At the r2SCAN level, an In atom (bonded to 5 O; to 6 O without the defect; 3.54 Å from the defect) at an O vacancy (charge 0; the missing O was bonded to 4 Zn; nearest metals Zn at 1.5 Å, Zn at 1.8 Å, Zn at 1.9 Å, Zn at 3.2 Å and Zn at 3.3 Å) in amorphous In-Ga-Zn oxide (In:Ga:Zn = 1:1:4) (remark: such values missed their lab check, which had only other elements; a learned potential made the glass) shows a ¹¹⁵In C_Q of -185 MHz and an asymmetry parameter of the nuclear quadrupole interaction of 0.63.

According to rev-vdW-DF2, an ordered monolayer of the thiol C11H25NS (R-SH → RS* + ½ H2, R = 11-aminoundecyl) on bare Cu(111) (4.55 molecules per nm², 1 per cell) (remark: without the metal adatoms that real thiolates bind) has a total number of gauche linkages in the tails of 0 per cell, an average number of bonds between adsorbate and surface, Nb of 2 per molecule and a mean bonding distance between sulfur in the molecule and copper in the surface of 2.29 angstrom.